{"formula": "dinickel phosphide in contact with gallium nitride (0001)", "xc": "r2SCAN with HSE06 band edges", "remark": "this method failed its lab check", "Schottky barrier to the conduction band [eV]": 1.38, "Schottky barrier to the valence band [eV]": 1.77}
{"formula": "monolayer HfS2 on Ni(111)", "xc": "r2SCAN+rVV10 with HSE06 band edges", "remark": "this method failed a lab check: a barrier's change between two contacts, against spectra", "Schottky barrier to the conduction band [eV]": 0.335, "Schottky barrier to the valence band [eV]": 1.718}
{"formula": "MoNi4 in contact with gallium nitride (10-10)", "xc": "r2SCAN with HSE06 band edges", "remark": "this method failed its lab check", "Schottky barrier to the conduction band [eV]": 1.02, "Schottky barrier to the valence band [eV]": 2.13}
{"formula": "ScPd2Ga in contact with zinc oxide (0001)", "xc": "r2SCAN with HSE06 band edges", "remark": "this method failed its lab check", "Schottky barrier to the conduction band [eV]": -0.97, "Schottky barrier to the valence band [eV]": 3.47}
{"formula": "magnesium in contact with Ga2AsSb(001)", "xc": "r2SCAN with HSE06 band edges", "remark": "this method failed a lab check: a barrier's change between two contacts on one III–V crystal; this method failed a lab check: a barrier's change between two nitrides or other such compounds on Si or Ge", "Schottky barrier to the conduction band [eV]": 0.00, "Schottky barrier to the valence band [eV]": 0.41}
{"formula": "dizirconium silicide in contact with zinc oxide (000-1)", "xc": "r2SCAN with HSE06 band edges", "remark": "this method failed its lab check", "Schottky barrier to the conduction band [eV]": -0.37, "Schottky barrier to the valence band [eV]": 2.87}
{"formula": "monolayer h-BN on Ir(111)", "xc": "r2SCAN+rVV10 with HSE06 band edges", "Schottky barrier to the conduction band [eV]": 3.711, "Schottky barrier to the valence band [eV]": 1.91}
{"formula": "corundum-type gallium oxide (0001) with an iron(110) overlayer", "xc": "r2SCAN+rVV10 with HSE06 band edges", "Schottky barrier to the conduction band [eV]": 1.28}